Simulation summary

When D022 tantalum trialuminide is calculated with RPBE, the electronic density of states near the Fermi level (within about 0.2 eV) is 0.170 states/eV per atom and the average Fermi velocity is 3.424 10⁵ m/s.
We ran DFT (PBEsol) on Li2ReMoO6 [R-3] and found that its electronic density of states near the Fermi level (within about 0.2 eV) is 0.449 states/eV per atom.
When TaNbN2 [P4/mmm, tetragonal] is calculated with DFT (PBEsol) (remark: doubtful), the electronic density of states near the Fermi level (within about 0.2 eV) is 0.469 states/eV per atom.
We ran LDA (VWN) on MoReSe4 [P-6m2] and found that its electronic density of states near the Fermi level (within about 0.2 eV) is 0.555 states/eV per atom.
We ran DFT (r2SCAN) on eta-AuSn4 [Ccce] (+1.5% biaxial strain in the (010) plane, other dimensions held) and found that its electronic density of states near the Fermi level (within about 0.2 eV) is 0.427 states/eV per atom, its E(ε) − E(0) is 4.863 meV atom⁻¹ and its mean in-plane normal stress in the tension-positive convention is 1.864 GPa.
We ran DFT (LDA) on L11 NiCu (-1.2% isotropic strain within the (0001) plane) (remark: doubtful) and found that its electronic density of states near the Fermi level (within about 0.2 eV) is 0.815 states/eV per atom and its maximum site-projected spin moment is 0.000 μ_B.
We ran DFT (PBE) on SnSi [Pmma, orthorhombic] and found that its electronic density of states near the Fermi level (within about 0.2 eV) is 0.141 states/eV per atom.
When LaRhGe3 [I4mm, tetragonal] (under biaxial strain of +2% in the (001) plane, other dimensions fixed) is calculated with DFT (r2SCAN), the electronic density of states near the Fermi level (within about 0.2 eV) is 0.337 states/eV per atom, the E(ε) − E(0) is 11.21 meV atom⁻¹ and the mean in-plane normal stress in the tension-positive convention is 4.459 GPa.
When SnSiGe2 [P-4m2] (+1.5% biaxial strain in the (100) plane, other dimensions held) is calculated with DFT (PBE), the electronic density of states near the Fermi level (within about 0.2 eV) is 0.037 states/eV per atom, the E(ε) − E(0) is 4.609 meV atom⁻¹ and the mean in-plane normal stress in the tension-positive convention is 1.961 GPa.
When Au3In4Sn2 [P-3m1, trigonal] (uniaxial [0001] strain of +2.25%) is calculated with DFT (r2SCAN), the electronic density of states near the Fermi level (within about 0.2 eV) is 0.346 states/eV per atom, the E(ε) − E(0) is 2.671 meV atom⁻¹ and the uniaxial stress σ (positive in tension) is 1.479 GPa.
We ran BLYP on Sm-type lithium metal (uniaxial [0001] strain of -1%) and found that its electronic density of states near the Fermi level (within about 0.2 eV) is 0.490 states/eV per atom, its average Fermi velocity is 7.625 10⁵ m/s, its E(ε) − E(0) is 0.240 meV atom⁻¹ and its uniaxial stress σ (positive in tension) is -0.274 GPa.
We ran DFT (PBE) on In2AsSb [R-3m, rhombohedral] (under biaxial strain of +2% in the (10-10) plane, other dimensions fixed) and found that its electronic density of states near the Fermi level (within about 0.2 eV) is 0.563 states/eV per atom, its E(ε) − E(0) is 7.537 meV atom⁻¹ and its mean in-plane normal stress in the tension-positive convention is 2.159 GPa.
When SnSSe [P-6m2] is calculated with LDA+SOC, the electronic density of states near the Fermi level (within about 0.2 eV) is 0.415 states/eV per atom.
When Ga2AlNAs2 [Cm, monoclinic] is calculated with DFT (r2SCAN), the electronic density of states near the Fermi level (within about 0.2 eV) is 0.017 states/eV per atom.
When BaWSb2 [I4/mmm, tetragonal] is calculated with DFT (LDA) (remark: doubtful), the electronic density of states near the Fermi level (within about 0.2 eV) is 0.426 states/eV per atom.
When Co4HfTaSi4 [Cmmm, orthorhombic] is calculated with DFT (r2SCAN), the electronic density of states near the Fermi level (within about 0.2 eV) is 0.421 states/eV per atom.
When RuRhCo2 [Cmmm] (-0.8% biaxial strain in the (001) plane) is calculated with DFT (PBEsol), the electronic density of states near the Fermi level (within about 0.2 eV) is 1.353 states/eV per atom, the average Fermi velocity is 3.577 10⁵ m/s, the spin polarization near the Fermi level is 0.89 %, the maximum site-projected spin moment is 0.840 μ_B, the E(ε) − E(0) is 2.793 meV atom⁻¹ and the mean in-plane normal stress in the tension-positive convention is -4.589 GPa.
We ran DFT (r2SCAN) on LaIr3Ge2 [P6/mmm, hexagonal] (uniaxial [1-100] strain of -1.5%) and found that its electronic density of states near the Fermi level (within about 0.2 eV) is 0.322 states/eV per atom, its E(ε) − E(0) is 3.490 meV atom⁻¹ and its uniaxial stress σ (positive in tension) is -4.296 GPa.
When Zn2SbBr [P3m1, trigonal] (uniaxial [1-100] strain of +2%) is calculated with rev-vdW-DF2, the electronic density of states near the Fermi level (within about 0.2 eV) is 0.137 states/eV per atom.
When rock-salt cadmium telluride [Fm-3m, cubic] is calculated with DFT (PBE), the electronic density of states near the Fermi level (within about 0.2 eV) is 0.444 states/eV per atom and the average Fermi velocity is 5.293 10⁵ m/s.
When Hf2S [P63/mmc] (+1.5% biaxial strain in the (11-20) plane, other dimensions held) is calculated with DFT (PBE), the electronic density of states near the Fermi level (within about 0.2 eV) is 0.435 states/eV per atom, the E(ε) − E(0) is 8.509 meV atom⁻¹ and the mean in-plane normal stress in the tension-positive convention is 4.634 GPa.
We ran DFT (PBEsol) on an ultrathin sheet of HfPtSeSTe2 (in the unit cell of HfZrSeSTe2) and found that its electronic density of states near the Fermi level (within about 0.2 eV) is 0.269 states/eV per atom.
When Hf2BO [R-3m, rhombohedral] (in the unit cell of Hf2CO) is calculated with DFT (PBE), the electronic density of states near the Fermi level (within about 0.2 eV) is 0.290 states/eV per atom and the average Fermi velocity is 6.775 10⁵ m/s.
When W5Co3Pt2 [P4/mmm] (+3% shear strain between [001] and [100]) is calculated with DFT (PBE), the electronic density of states near the Fermi level (within about 0.2 eV) is 0.679 states/eV per atom, the E(ε) − E(0) is 7.116 meV atom⁻¹ and the shear stress is 5.327 GPa.